Task: estimate the vdW-DF2 result for CH4/IrO2(110), clean surface (coverage 0.83 × 10¹⁴ cm⁻², molecular state) (remark: the thin slab distorts).
Answer: shortest bond from adsorbate H to surface Ir 2.00 Å